Computed values

Within DFT-r2SCAN, Bi<sub>3</sub>Sr<sub>2</sub>Ba<sub>2</sub>LiO<sub>12</sub> [Fmmm] (remark: doubtful: the cell and its end members may not have kept one structure) is found to have an excess enthalpy over a mechanical mixture of Im-3m LiBa<sub>4</sub>Bi<sub>3</sub>O<sub>12</sub> and Im-3m LiSr<sub>4</sub>Bi<sub>3</sub>O<sub>12</sub> of 1.288 meV per atom.
Within DFT-HSE06, LiBaSr3Bi3O12 [R-3m] (remark: doubtful: the cell and its end members may not have kept one structure) is found to have an excess enthalpy over a mechanical mixture of Im-3m LiBa<sub>4</sub>Bi<sub>3</sub>O<sub>12</sub> and Im-3m LiSr<sub>4</sub>Bi<sub>3</sub>O<sub>12</sub> of 1.137 meV per atom.
Bi<sub>3</sub>SrBa<sub>3</sub>LiO<sub>12</sub> [R-3m] was studied in optB88-vdW (remark: doubtful: it includes the strain energy of another functional's geometry), where its excess enthalpy over a mechanical mixture of Im-3m LiBa<sub>4</sub>Bi<sub>3</sub>O<sub>12</sub> and Im-3m LiSr<sub>4</sub>Bi<sub>3</sub>O<sub>12</sub> equals 0.738 meV per atom.